Simulation summary

According to TASK on r²SCAN geometries, ZnO (P63mc) at a doping level of 1.2×10²¹ cm⁻³ (2.78% substitution of Zn by Lu) (periodic array of neutral dopants, at the undoped r2SCAN lattice, no spin-orbit coupling) (remark: the same calculation in HSE06 missed its lab check) has an EF − E_VBM of 3.181 eV, an absorption-edge blueshift of 1.255 eV, an optical effective mass of the conduction electrons of 0.461 mₑ and a Drude plasma frequency of 1.88 eV.
At the r²SCAN level, GaN (P63mc) with S on 2.08% of the N sites (9.2×10²⁰ cm⁻³) (periodic array of neutral dopants, at the undoped r2SCAN lattice, no spin-orbit coupling) (remark: the same calculation in HSE06 missed its lab check) shows an EF − E_VBM of 3.507 eV, an absorption-edge blueshift of 1.337 eV, an optical effective mass of the conduction electrons of 0.423 mₑ and a Drude plasma frequency of 1.73 eV.
According to LAK on r²SCAN geometries, InGaZnO4 (R3m) with Sn on 25% of the Ga sites (3.1×10²¹ cm⁻³) (crystal with Ga and Zn in separate layers, periodic array of neutral dopants, at the undoped r2SCAN lattice, no spin-orbit coupling) (remark: the same calculation in HSE06 missed its lab check; the Fermi level is uncertain) has an EF − E_VBM of 3.548 eV and an absorption-edge blueshift of 1.574 eV.
At the TASK on r²SCAN geometries level, GaN (P63mc) at a doping level of 1.2×10²¹ cm⁻³ (2.78% substitution of Ga by Si) (periodic array of neutral dopants, at the undoped r2SCAN lattice, no spin-orbit coupling) (remark: the same calculation in HSE06 missed its lab check) shows an EF − E_VBM of 4.263 eV, an absorption-edge blueshift of 1.468 eV, an optical effective mass of the conduction electrons of 0.449 mₑ and a Drude plasma frequency of 1.94 eV.